Computed values

formula; case; method; remark; log10(rate on TiN(100) / rate on SiO2) at 250 °C; log10(rate on TiN(100) / rate on SiO2) at 400 °C
TiN(100) (bare) versus OH-terminated a-SiO2 at 4.1 per nm²; "initial uptake of MoCl5 after the inhibitor pyrrole (100 Pa; a layer with a one-molecule gap in each cell wherever it stays), 10 Pa precursor partial pressure"; transition-state theory on optB88-vdW//r2SCAN+rVV10 (no better than guessing on published processes); "r2SCAN+rVV10 missed its lab check on sticking probabilities; first steps on ideal surfaces, not a film's selectivity; one patch of a glass that a learned potential made; the slab has a lower form; this approach missed its lab check on selectivity; uptake on SiO2 is rough; uptake on TiN(100) may be too high"; 0.0; 0.4